Crystal, Space group, Method, Mean interband ε2 from 800 to 2500 nm
PdCa2, No. 189, r²SCAN, 38
RhY5Te4, No. 139, r²SCAN+rVV10, 11
IrMnTi4, No. 123, r²SCAN, 39
La2Pd3ZnGe4, P-4m2, r²SCAN, 26